DFT results

formula & space group & method & atomic volume [Å3/atom] \\
\hline
La5Y3Te8 & R-3m & r2SCAN+rVV10 & 32 \\
rhombohedral Sc8CSe3S3 & R-3m, #166 & DFT (r2SCAN) & 19 \\
K4V2O5Se2 & C2/m & DFT (r2SCAN) & 22 \\
Cs3KV2Br9 & C2/m & r2SCAN+U+rVV10 & 33 \\
MnRu2Zn & P4/mmm & DFT (r2SCAN) & 13 \\
tetragonal Zn8Si & I4/mmm, #139 & DFT (r2SCAN) & 14 \\
orthorhombic HfTiMo & Amm2, #38 & DFT (r2SCAN) & 18 \\
Zr4InSbN2 & P-6m2 & DFT (r2SCAN) & 18 \\
Ag5AsS5 & C2/m & DFT (r2SCAN) & 19 \\
triclinic Cu(AsF6)2 (copper(II) hexafluoroarsenate) & P-1, #2 & r2SCAN+U+rVV10 & 12 \\
CoNi3 & P63/mmc & DFT (r2SCAN) & 11 \\
tetragonal TiFeZn & I4mm, #107 & DFT (r2SCAN) & 14 \\
orthorhombic Fr2CuSb & Cmcm, #63 & r2SCAN+rVV10 & 41 \\
trigonal CsInGa2Cl8 & P-3, #147 & r2SCAN+rVV10 & 31 \\
tetragonal Sr12Ca3Mg & P4/mmm, #123 & DFT (r2SCAN) & 51 \\
orthorhombic Cu2OSe & Cmcm, #63 & DFT (r2SCAN) & 14 \\